First-principles data

formula; symmetry; system; functional; volume [Å³/atom]
Hf2ZrSnO8; P1; +1.6% uniaxial strain along [001]; r2SCAN meta-GGA; 11.8
GaAlNSb; P3m1; -; DFT (PBE); 18.1
NiCuAl₂ intermetallic; P4/mmm; (001) biaxial strain, ε = +1.2%; PW91; 12.9
In₂GaTe₂Se; Immm; pressurized to 2 GPa; r2SCAN meta-GGA; 26.1
indium tungsten oxide InWO₃; Pm-3m; uniaxial [001] strain of +1.5%; PET-OMat-S (machine-learned potential); 13.6
GeSi₇C₇Sn; P3m1; -; DFT (PBE); 12.2
Rb₃BrI₂; P4/mmm; -; DFT (PBEsol); 38.9
ZrSiC2; P63mc; -1% biaxial strain in the (0001) plane; DFT (PBEsol); 12.9
strontium hafnium titanium oxide Sr₂HfTiO₆; P4/mcc; -; SevenNet-l3i5 (machine-learned potential); 13.1
calcium strontium titanium oxide CaSrTi₂O₆; P4mm; -; SevenNet-0 (machine-learned potential); 12.2
IrFe₃ intermetallic; Cmmm; pressurized to 4 GPa; DFT (PBEsol); 12.1
AgIn₃ intermetallic; I4/mmm; (001) biaxial strain, ε = -1%; MACE-MPA-0 (machine-learned potential); 24.2